First-principles data

Formula & Symmetry & System & Method & Remark & Result & measured \\
\hline
Li3PrSb2 & P-3m1 & electrons & r2SCAN with spin–orbit coupling & The undoped crystal's own electrons and holes change the coefficient by 10 μV/K or more up to 10²⁰ per cm³ at 300 K, up to 10²⁰ at 600 K and up to 10²⁰ at 900 K, and the second set's often at heavier doping and lower temperature too. Those values hang on the overlap, and on giving electrons and holes the same relaxation time. r2SCAN can close a real gap. In the DFT code and without spin-orbit coupling, HSE06 gives these bands a gap of 0.07 eV & thermoelectric power (TEP) at room temperature with doping of 1e+18 per cubic centimetre -40 μV/K; thermoelectric power (TEP) at room temperature with doping of 1e+19 per cubic centimetre -48 μV/K; thermoelectric power (TEP) at room temperature with doping of 1e+20 per cubic centimetre -69 μV/K; thermoelectric power (TEP) at room temperature with doping of 1e+21 per cubic centimetre -38 μV/K & - \\
PtSeS & P2$_{1}$/m, #11 & T = 600 K & r2SCAN+rVV10 & - & 50% thermal conductivity accumulation frequency 73 1/cm; 90% thermal conductivity accumulation frequency 127 1/cm & - \\
HgCdAsBr & Pmma, #51 & - & r2SCAN and r2SCAN+rVV10 & - & ε(0) 9.8 & - \\
hexagonal Ga$_{2}$S$_{3}$ & - & - & hybrid DFT (HSE06) & - & ion-clamped dielectric constant 5.23; refractive index 2.29; Δn 0.033; below-bandgap Fresnel reflectance 0.153; clamped-ion polarisability 15.3 Å³ per formula unit & Ga2S3 (β, monoclinic, Cc): size of the birefringence 0.0239 (single crystal); Ga2S3 (γ, F-43m): electronic permittivity 5.8 (298 K, infrared reflectivity) \\
Ag3TaSe4 & P-43m & - & r2SCAN and r2SCAN+rVV10 & signs depend on the cell's orientation & ionic contribution to the Pockels coefficient r$_{41}$ -0.19 pm/V & - \\
Cs2BeCrS4 & Fddd & at 300 K & r2SCAN+rVV10 & - & κ$_{ph}$ 1.3 W/(m·K); lattice contribution to thermal conductivity in the isotopically pure limit 1.3 W/(m·K); κ$_{ph}$ with boundary scattering for 100 nm grains 1.1 W/(m·K); phonon thermal diffusivity D$_{ph}$ 0.99 mm²/s; volumetric heat capacity at constant volume 1.30 MJ/(m³ K); heat-capacity-weighted anharmonic phonon linewidth as a percentage of frequency 3.4 & - \\
GaTaO$_{4}$ & I4$_{1}$md, #109 & holes in the valence band & r2SCAN with spin–orbit coupling & - & thermoelectric power (TEP) at 600 K with doping of 1e+18 per cubic centimetre 666 μV/K; thermoelectric power (TEP) at 600 K with doping of 1e+19 per cubic centimetre 468 μV/K; thermoelectric power (TEP) at 600 K with doping of 1e+20 per cubic centimetre 273 μV/K; thermoelectric power (TEP) at 600 K with doping of 1e+21 per cubic centimetre 105 μV/K & - \\
SrZnMnF6 & P312 & - & r2SCAN+U & - & rms displacement of Sr along c at 298 K 0.087 Å; rms displacement of Sr perpendicular to c at 298 K 0.110 Å; rms displacement of Zn along c at 298 K 0.119 Å; rms displacement of Zn perpendicular to c at 298 K 0.095 Å; rms displacement of Mn along c at 298 K 0.119 Å; rms displacement of Mn perpendicular to c at 298 K 0.096 Å & - \\
Na$_{2}$Zn$_{2}$O$_{3}$ & P2$_{1}$/c, #14 & - & r2SCAN with spin–orbit coupling & - & S$_{undoped}$(900 K) -663 μV/K & - \\
CuAl$_{3}$P$_{2}$Se$_{2}$ & P$\bar{4}$m2, #115 & - & DFT (r2SCAN) & - & square root of the per-axis mean-square displacement (MSD) of Cu at 298 K 0.127 Å; square root of the per-axis mean-square displacement (MSD) of Al at 298 K 0.088 Å; square root of the per-axis mean-square displacement (MSD) of P at 298 K 0.082 Å; square root of the per-axis mean-square displacement (MSD) of Se at 298 K 0.091 Å & - \\
CuNiV4O12 & C2 & at 300 K & r2SCAN+U & - & lattice thermal conductivity κ$_{L}$ of an individual 100 nm crystallite along the a axis 1.9 W/(m·K); single-grain lattice thermal conductivity κ$_{l}$ (b axis, 100 nm grain) 1.8 W/(m·K); lattice thermal conductivity κ$_{L}$ of an individual 100 nm crystallite along the c axis 2.5 W/(m·K) & - \\
Na$_{5}$UO$_{6}$ & C2/m, #12 & - & DFT (r2SCAN) & - & square root of the per-axis mean-square displacement (MSD) of Na at 0 K 0.066 Å; square root of the per-axis mean-square displacement (MSD) of U at 0 K 0.027 Å; square root of the per-axis mean-square displacement (MSD) of O at 0 K 0.060 Å & - \\
Ba$_{5}$CaTe$_{6}$ & C2/m, #12 & - & hybrid DFT (HSE06) & - & ion-clamped dielectric constant 5.39; refractive index 2.32; Δn 0.002; below-bandgap Fresnel reflectance 0.158; clamped-ion polarisability 70.2 Å³ per formula unit & - \\
Cs$_{2}$Pb(NO$_{3}$)$_{2}$Cl$_{2}$ & I4$_{1}$/amd, #141 & - & DFT (r2SCAN) & - & ε(0) 13.8 & - \\
Zr5Ir3 & P63/mcm & - & DFT (r2SCAN) & - & intraband plasma frequency Ω$_{p}$ 2.7 eV; ⟨v_F²⟩^(1/2) 0.26 ×10⁶ m/s; DOS at E$_{F}$ summed over both spin channels 0.83 per eV per atom; electron–phonon mass-enhancement parameter λ 0.73; λ$_{tr}$ 0.82; phonon energy at which the cumulative transport electron-phonon coupling reaches half its total 13 meV & - \\
NaCaLaH$_{6}$ & P3, #143 & - & DFT (r2SCAN) & without LO-TO splitting & highest phonon wavenumber at q = 0 (without LO–TO splitting) 1148 1/cm & - \\
LiGaW$_{2}$O$_{8}$ & P2/c, #13 & holes in the valence band & HSE06 with spin–orbit coupling & - & thermoelectric power (TEP) at 900 K with doping of 1e+18 per cubic centimetre 864 μV/K; thermoelectric power (TEP) at 900 K with doping of 1e+19 per cubic centimetre 666 μV/K; thermoelectric power (TEP) at 900 K with doping of 1e+20 per cubic centimetre 467 μV/K; thermoelectric power (TEP) at 900 K with doping of 1e+21 per cubic centimetre 269 μV/K & - \\
Cu2MgO4 & I41/a & - & DFT (r2SCAN) & - & highest polar LO phonon frequency 708 1/cm & - \\
Rb$_{2}$C$_{6}$O$_{4}$Br$_{2}$·2H$_{2}$O & P2$_{1}$/c, #14 & electron carriers & r2SCAN with spin–orbit coupling & The undoped crystal's own electrons and holes change the coefficient by 10 μV/K or more up to 10¹⁸ per cm³ at 900 K, and the second set's often at heavier doping and lower temperature too. Those values hang on the gap, and on giving electrons and holes the same relaxation time. r2SCAN usually makes a gap too narrow. HSE06 gives these bands a gap of 2.29 eV; The electrons are so heavy that they may hop rather than move in bands, which the calculation assumes & thermoelectric power (TEP) at 900 K with doping of 1e+18 per cubic centimetre -722 μV/K; thermoelectric power (TEP) at 900 K with doping of 1e+19 per cubic centimetre -574 μV/K; thermoelectric power (TEP) at 900 K with doping of 1e+20 per cubic centimetre -375 μV/K; thermoelectric power (TEP) at 900 K with doping of 1e+21 per cubic centimetre -166 μV/K & - \\
VO$_{2}$ & P$\bar{1}$, #2 & - & r2SCAN+U and HSE06 & - & frequency ω of the strongest infrared-active mode 432 1/cm; intensity of the strongest IR band 687 km/mol; summed IR intensity ΣI_IR 4807 km/mol; highest polar LO phonon frequency 936 1/cm & - \\
Zn3Al2SeS5 & R3 & electrons & r2SCAN with spin–orbit coupling & - & thermoelectric power (TEP) at 600 K with doping of 1e+18 per cubic centimetre -403 μV/K; thermoelectric power (TEP) at 600 K with doping of 1e+19 per cubic centimetre -215 μV/K; thermoelectric power (TEP) at 600 K with doping of 1e+20 per cubic centimetre -105 μV/K & - \\
α-LaS$_{2}$ & - & T = 600 K & DFT (r2SCAN) & - & a-axis lattice thermal conductivity 1.5 W/(m·K); lattice thermal conductivity along the b axis 1.6 W/(m·K); lattice part of the thermal conductivity along c 1.5 W/(m·K) & - \\
Ag3AsSe4 & Pmn21 & - & r2SCAN+rVV10 & - & total-energy difference E(nonpolar reference) − E(polar) 96.8 meV/atom & - \\
BaHf$_{2}$O$_{5}$ & C2/m, #12 & - & DFT (r2SCAN) & - & maximum phonon frequency 833 1/cm; highest zone-center longitudinal optical phonon frequency 818 1/cm; first moment of the normalized phonon density of states 312 1/cm; Debye temperature θ$_{D}$ from the average phonon frequency 598 K; largest gap in the vibrational density of states (VDOS) 0 1/cm; zero-point energy 58.0 meV/atom & - \\